r²SCAN run on K3Mg2PaS6 (C2/m) finished: electron DOS effective mass = 25 mₑ, effective density of states in the conduction band at 300 K = 3.2e+21 cm⁻³, energy of the next conduction band above the lowest one = 0.18 eV, effective hole mass = 1.7 mₑ, valence band DOS mass = 3.4 mₑ, effective density of states in the valence band at 300 K = 1.6e+20 cm⁻³
r²SCAN run on La4Ir2Sn3Ge2 (C2/m) finished: average Bader charge of La = 1.41 e, average Bader charge of Ir = -1.30 e, average Bader charge of Sn = -0.79 e, average Bader charge of Ge = -0.34 e
r²SCAN run on Pu5Os3 (I4/mcm) finished: plasma frequency = 2.08 eV, r.m.s. Fermi speed = 1.50 ×10⁵ m/s, ρ·λ = 23.8 ×10⁻¹⁶ Ω m², minimum unscreened plasma frequency = 1.93 eV, Drude plasma energy (maximum over directions) = 2.15 eV, ρλ along the most favorable axis = 23.7 ×10⁻¹⁶ Ω m²
r²SCAN run on Ti4ZnAlN2 (P-6m2) finished: (ρλ)_max (worst transport axis) = 36.3 ×10⁻¹⁶ Ω m²